Computed values

When the Hᵢ–C_O pair in monoclinic hafnium(IV) oxide (O site in a shell of 3 Hf, mean radius 2.08 Å, charge states +3 and +2 with net moments of 0 μB and 1 μB respectively, the +2 state being metastable) is calculated with DD-r²SCAN (remark: it has rearranged away from the named sites; one charge is never the lowest (negative U)), the mass-weighted displacement ΔQ between the charge states (+3/+2) is 3.53 amu^½ Å and the largest displacement of an atom between the charge states (+3/+2) is 0.28 Å.

We ran r²SCAN + Landauer transport on the Σ3 asymmetric tilt grain boundary in face-centred cubic rhodium that joins an (22-1) plane to an (001) plane about the [1-10] tilt axis (remark: this method missed its lab check) and found that its specific resistance is 0.334 fΩ m², its mean electron reflection probability (incident from the (22-1) grain) is 42.1 %, its mean electron reflection probability (incident from the (001) grain) is 45.1 % and its Landauer conductance per area is 1.306 ×10¹⁵ S/m².

We ran harmonic transition-state theory on r²SCAN+rVV10//rev-vdW-DF2 on the dissociation of adsorbed CH₃CH into adsorbed CH₃C and H on Mo(111) (remark: the same calculation in rev-vdW-DF2 missed its lab check on barriers) and found that its log10 of the forward rate constant in s⁻¹ (200 °C) is 11.7, its log10 of the forward rate constant in s⁻¹ (300 °C) is 11.8, its log10 of the forward rate constant in s⁻¹ (400 °C) is 11.8 and its log10 of the backward rate constant in s⁻¹ (300 °C, per site at unit coverages) is 5.4.

When the band of the antisymmetric Si-N stretch of NH bonded to two Si (mixed with the bend of NH bonded to two Si; one mode per cell) at the reacting site after the step N-H* + Hf(NMe2)4 → N-Hf(NMe2)3* + HNMe2 on β-Si3N4(0001) with 6.0 NH2 and 6.0 NH per nm² (1.5 nm² cell) is calculated with DFT (PBEsol) (remark: such values missed their lab check in r2SCAN+rVV10; the product may have lower forms), the harmonic wavenumber is 901 cm-1.

We ran ωB97M-V/SMD//B3LYP-D4 on the aqueous cleavage of the B-O bond of B(OH)2-OSi(OH)3 (a cluster model of borosilicate glass) by two HF (extra explicit H2O: 3, etchant: 1 mol/L, preassociated, mechanism: associative) (remark: this method missed its lab check) and found that its electronic energy of the product complex relative to the separated reactants is -77.5 kJ/mol.

When a Cl atom (bonded to 3 Cu of the surface) of reacted SiCl2 (split into ClSi (on Cu) and Cl (on Cu)) on adsorbate-free Cu(111) (θ = 1.14 nm⁻²) is calculated with r²SCAN ΔSCF on r²SCAN+rVV10 geometries (remark: its lab check passed, but had no case like this; other products may be lower), the core-level Cl 2p3/2 binding energy (from the Fermi level, calibrated to one measured line) is 198.33 eV.

We ran RPBE//r²SCAN+rVV10 on the reaction OH(surface) + 1/2 F2(g) → F(surface) + 1/2 O2(g) + 1/2 H2(g) on rearranged OH-terminated amorphous InGaZnO₄ with 6.9 OH/nm² replaced by F (periodic surface cell, 1.16 nm² in area) (remark: not checked against measurements; one patch of a glass that a learned potential made) and found that its mean reaction energy (from zero up to this coverage) is -0.56 eV.

When gaseous IrMeCl3⁺ (singlet, cation of: trichloro(methyl)iridium) is calculated with ωB97X-D3(BJ), the zero-point energy is 1.124 eV, the lowest harmonic wavenumber is 84 cm-1 and the highest harmonic wavenumber is 3196 cm-1.

When a Zn atom (neighbours O at 1.96, 1.97 and 2.14 Å; H at 1.63 Å; nearest metal Zn at 2.90 Å; 1.63 Å from the defect) at interstitial H (charge -1; as H on metal; nearest metals Zn at 1.6 Å, Zn at 1.8 Å, In at 2.6 Å, In at 2.8 Å and Zn at 3.2 Å) in non-crystalline In-Zn oxide of metal composition In:Zn = 1:1 is calculated with DFT (r2SCAN) (remark: such values missed their lab check; a learned potential made the glass; usually not the lowest form at this charge; includes a lasting rearrangement of the glass), the quadrupole coupling C_Q of ⁶⁷Zn is 22.4 MHz and the field-gradient asymmetry η is 0.27.

When the formation of Al(CH₃)₂ and CH₄ from AlH(CH₃)₂ and CH₃ via gas-phase abstraction is calculated with ωB97X-D3(BJ), the reaction entropy at 298 K and 1 bar is -15.3 J/(mol K) and the zero-point contribution to the reaction enthalpy is 20.7 kJ/mol.

We ran ωB97M-V/SMD//B3LYP-D4 on the second intermediate in the aqueous cleavage of the Si-O bond of Si(NHSiH3)(OSiH3)(OH)-OSiH3 (a cluster model of silicon oxynitride) by water (helped by H3PO4) (3 further explicit waters, etchant at 1 mol/L, associative path; at this point: adduct) and found that its Si-O Wiberg bond order (bond to the leaving group) is 0.68, its intrinsic atomic orbital charge on the central Si is 1.85 e and its intrinsic atomic orbital charge on the leaving O is -1.02 e.

We ran ωB97X-D3(BJ) on gaseous C2H3⁺ (singlet, cation of: vinyl radical) and found that its Hirshfeld charge on the CH group is 0.54 e and its Hirshfeld charge on the CH2 group is 0.46 e.

We ran DFT (r2SCAN) on Ga_Al in wurtzite aluminium nitride (charge state 0) and found that its Bader charge of N (mean over 3 atoms 1.9 Å from the defect's centre) is -2.21 e, its Bader charge of N (one atom 2.0 Å from the defect's centre) is -2.22 e, its Bader charge of Al (mean over 11 atoms 3.1 Å from the defect's centre) is 2.41 e and its Bader charge of N (one atom 3.1 Å from the defect's centre) is -2.41 e.

We ran B2GP-PLYP-D3(BJ)//ωB97X-D3(BJ) on the gas-phase reaction e + CF₃CHFCF₃ → CF₃CHCF₃⁺ + F + 2e with rearrangement of the fragment ion (parent molecule: 1,1,1,2,3,3,3-heptafluoropropane) (remark: this method's mean absolute error is over its lab check's limit) and found that its thermochemical threshold energy at 0 K is 13.92 eV.

We ran PBEsol on rescaled r²SCAN geometries on a free-standing 1.15 nm diameter [10-10] nanowire of Ru in P63/mmc (36 atoms per repeat) (remark: functionals differ widely on its moments) and found that its density of states at the Fermi level is 1.37 states/(eV atom).

We ran r²SCAN+rVV10 on SiH2(NHtBu)2 adsorbed on Si(111), with one H on each top Si atom (coverage 0.65 per nm², intact) and found that its deformation energy of the surface is 0.03 eV, its deformation energy of the adsorbate is 0.03 eV, its interaction energy of the deformed adsorbate and surface is -0.49 eV and its nonlocal dispersion term of the adsorption energy is -0.43 eV.

When the reaction Rh(Me-amd)* → Rh(CH3NC(CH2)NCH3)* + H* on Si-terminated MnP-type RhSi(011) (axes b < a < c) (Me-amd: N,N'-dimethylacetamidinate) is calculated with harmonic transition-state theory on RPBE//rev-vdW-DF2, the log10 of the forward rate constant in s⁻¹ (200 °C) is -4.0, the log10 of the forward rate constant in s⁻¹ (300 °C) is -1.2, the log10 of the forward rate constant in s⁻¹ (400 °C) is 0.7 and the log10 of the backward rate constant in s⁻¹ (300 °C, per site at unit coverages) is 3.0.

We ran ωB97M-V//ωB97X-D3(BJ) on MnI(CO)⁻(g) → MnI⁻(g) + CO(g) (remark: not checked against measurements; spin-contaminated) and found that its dissociation energy at 0 K is 0.15 eV.

We ran transition-state theory with Eckart tunneling on PBE0-D3(BJ)//ωB97X-D3(BJ) on the gas-phase reaction Ru(dmbd)(CO)2 + Si(NH2)4 → RuH(NHSi(NH2)3)(dmbd)(CO)2 (second reactant: a molecular model of an amino group; surface modeled: silicon nitride; dmbd: 2,3-dimethylbutadiene) (remark: not checked against measurements; the pair has a much lower bound form, so the molecule may stay on the site instead; part of the path wasn't followed, so the barrier may be higher) and found that its log10 of the rate constant in cm³ molecule⁻¹ s⁻¹ (100 °C, high-pressure limit) is -26.5, its log10 of the rate constant in cm³ molecule⁻¹ s⁻¹ (200 °C, high-pressure limit) is -24.3, its log10 of the rate constant in cm³ molecule⁻¹ s⁻¹ (300 °C, high-pressure limit) is -22.8 and its log10 of the rate constant in cm³ molecule⁻¹ s⁻¹ (400 °C, high-pressure limit) is -21.7.

We ran HISS on an O vacancy in the near-interface region of crystalline monoclinic HfO₂(001) on amorphous SiO₂ (layer: amorphous SiO₂, distance from interface 1: 6.2 Å, bonded atoms: 2 Si) (remark: one site in one model; one charge is only metastable; includes a wider rearrangement of the stack; not converged with the cell's size; the same calculation in HSE06 missed its lab check) and found that its transition level above valence band of monoclinic HfO2 (+2/+1) is 6.97 eV.

We ran transition-state theory on optB88-vdW//r²SCAN+rVV10 on MoCl5 adsorbed on a full inhibitor layer of (dimethylamino)trimethylsilane (bound by SiMe3(NMe2) + H* → SiC3H9* + C2H7N; 3.4 per nm²), less one molecule per cell, on amorphous TiO₂ with 4.1×10¹⁴ OH/cm² (supercell area 1.46 nm², p_gas = 10 Pa) (remark: not checked against measurements; one patch of a glass that a learned potential made; with estimated vibrations) and found that its log10 of the equilibrium fractional coverage by the intact molecule, ignoring reactions (400 °C) is -7.4.

We ran DFT (r2SCAN) on amorphous indium gallium oxide (1:1 In:Ga) with one O replaced by F (charge -1, as a fluoride ion, with two electrons trapped near it, with F bonded to Ga at 2.06 Å, In at 2.21 Å, In at 2.33 Å) (remark: a learned potential made the glass; in a larger cell the conduction band may take its electrons) and found that its highest harmonic wavenumber of the defect's atoms, with the host held is 381 cm-1 and its Bader charge of that F is -0.80 e.

When the etch step *AlF3 + HCl(g) → *AlF3-Cl + H (on 1 O) (HCl splitting its H-Cl bond) on fluorinated α-Al2O3(1-102), with 8.2 terminal F and 8.2 bridging F per nm² (simulation box with 1.22 nm² in-plane area) is calculated with r²SCAN+rVV10 (remark: the surface is metastable, as it has a lower form), the highest occupied level of the slab (before the step, relative to vacuum) is -11.29 eV and the lowest unoccupied level of the slab (before the step, relative to vacuum) is -5.06 eV.

We ran HSE06 on r²SCAN geometries on an In atom (bonded to 5 O; 2.80 Å from the defect) at an O vacancy (charge +2; the missing O was bonded to 2 In and 1 Ga; nearest metals In at 2.1 Å, Ga at 2.4 Å, In at 2.8 Å, In at 3.1 Å and In at 3.5 Å) in amorphous In-Ga oxide (In:Ga = 3:1) (remark: such values missed their lab check, which had only other elements; a learned potential made the glass; includes a lasting rearrangement of the glass) and found that its quadrupole coupling C_Q of ¹¹⁵In is -359 MHz.

When the gallium–mercury neutral-atom pair in isolation (lowest-lying state found, rV(r)/(Z_1Z_2) in atomic units) is calculated with scalar-relativistic r²SCAN (remark: not checked against measurements), the screening function (2.4 Å apart) is -1.12e-05 and the screening function (2.6 Å apart) is -2.5e-05.

We ran ωB97M-V//ωB97X-D3(BJ) on gaseous AlF(NH2) (name: amidofluoroaluminium) and found that its change in the cation's energy on relaxing from the neutral's geometry is -0.96 eV and its change in the anion's energy on relaxing from the neutral's geometry is -0.26 eV.

We ran DFT (PBEsol) on the band of the bend of OH bonded to Si (mixed with the Si-O stretch of OH bonded to Si; the lower in wavenumber of 2 such; 2 modes per cell) at the reacting site before the step O-H* + O-HfCl3* → (O)2HfCl2* + HCl (earlier: HfCl4 binds at O-H and loses Cl as HCl) on a-SiO₂ surface at a coverage of 4.1 OH/nm² (computational cell 1.5 nm² in area) (remark: not checked against measurements; one small patch, and a learned potential made the glass) and found that its infrared intensity (per cell, field normal to the surface) is 18 km/mol.

When the reaction WOCl4* + Si(CH3)3* → WOCl3* + SiCl(CH3)3* on W(110) is calculated with rev-vdW-DF2 (remark: this method puts whole depositions too far uphill), the reaction energy (each species adsorbed separately) is 0.30 eV.

When isolated Mo atom on substrate-free 1H-MoS₂ single layer with a through-thickness S divacancy, one S atom missing from each face at the same lateral site is calculated with RPBE on r²SCAN+rVV10 geometries (remark: not checked against measurements; assumes that the spin changes freely), the barrier to pass through the sheet from where it lands is 2.79 eV.

When the reaction O-[C4H12NSi]* + Hf(NMe2)4 → O-Hf(NMe2)3* + [C4H12NSi]NMe2* (Hf(NMe2)4 = tetrakis(dimethylamido)hafnium) at a full inhibitor layer of bis(dimethylamino)dimethylsilane (bound by SiMe2(NMe2)2 + H* → SiC4H12N* + C2H7N; 2.3 per nm²), less one molecule per cell, on hydroxylated monoclinic ZrO2(-111), with 4.5 bridging OH per nm² (1.33 nm² cell, gas at 10 Pa) is calculated with transition-state theory on HSE06-D3(BJ)//r²SCAN+rVV10 (remark: not checked against measurements; an unconfirmed saddle; the product can fall back, so it assumes a further step that takes 1 s; with estimated vibrations), the log10 of the net rate per site in s⁻¹, ignoring competing reactions (150 °C) is -33.9, the log10 of the net rate per site in s⁻¹, ignoring competing reactions (250 °C) is -26.6 and the log10 of the net rate per site in s⁻¹, ignoring competing reactions (350 °C) is -24.6.

When the gas-phase dissociative ionization e⁻ + HNCO → NCO + H⁺ + 2 e⁻ (parent molecule: isocyanic acid) is calculated with ωB97M-V//ωB97X-D3(BJ), the thermochemical threshold energy at 0 K is 18.15 eV.

When SiF adsorbed on the (010) surface of NiSi with mixed Ni/Si termination (lattice parameters b < a < c) is calculated with rev-vdW-DF2 (remark: this method missed its lab check), the formation energy (against HF(g), SiH4(g) and H2(g)) is -2.10 eV.